| compound | symmetry | case | theory | remark | result |
|---|---|---|---|---|---|
| trigonal RhSeBr | P3m1 | - | BEEF-vdW | - | calculated min. direct gap 1.310 eV |
| rhombohedral AcCd<sub>2</sub>BiO<sub>6</sub> | R3 | ε<sub>biax</sub> = -1.2% in the (0001) plane | HSEsol | - | calculated min. direct gap 2.340 eV |
| cubic Ag | Fm-3m | - | r²SCAN+D3(BJ) | - | density of states within about 0.2 eV of the Fermi energy 0.258 states/eV per atom; average Fermi velocity 14.71 10⁵ m/s |
| hexagonal Y<sub>3</sub>Ir<sub>2</sub>AgIn<sub>3</sub> | P-62m | at 8 gigapascals | HSE12s | - | calculated E<sub>g</sub> 0.00 eV |
| BeHg2ZnTe4 | R3m | - | PBEsol | - | elastic stiffness c44 16.36 GPa; isotropic Poisson ratio (VRH) 0.328; longitudinal sound velocity v<sub>l</sub> (polycrystalline) 3.201 km/s; transverse acoustic velocity v<sub>T</sub> in polycrystalline form 1.621 km/s; elastic Debye temperature θ<sub>D</sub> 174.7 K |
| trigonal YAl<sub>3</sub>B<sub>2</sub>N<sub>6</sub> | P3m1 | at 10 gigapascals | SCAN | - | harmonic mean of the directional hole effective masses 0.774 mₑ |
| Eu2SiN2O2 | P-3m1 | - | TM | - | density of states within about 0.2 eV of the Fermi energy 1.059 states/eV per atom; spin polarisation near the Fermi level 99.97 %; maximum local spin moment 5.917 μ_B |
| cubic V<sub>6</sub>RuCo | Pm-3 | - | r2SCAN | - | density of states within about 0.2 eV of the Fermi energy 0.771 states/eV per atom |
| orthorhombic BAlN<sub>2</sub> | Pca2<sub>1</sub> | - | r2SCAN | - | mean atomic volume 7.9 Å³/atom |
| trigonal YGeTaO<sub>6</sub> | P312 | ε<sub>biax</sub> = -1% in the (0001) plane | LDA | doubtful | harmonic mean of the directional hole effective masses 2.205 mₑ |
| NbV2C | Cmcm | - | r2SCAN | - | a-axis length 3.090 angstrom; lattice constant b 8.873 angstrom; c-axis lattice parameter 6.925 angstrom; ρ<sub>calc</sub> 7.235 g/cm3; mean distance to the closest neighbouring atom 2.248 angstrom |
| rhombohedral Cr<sub>2</sub>Se<sub>3</sub> | - | ε<sub>biax</sub> = -3% in the (0001) plane | PBEsol | - | magnetic moment per atom 1.19 μB per atom |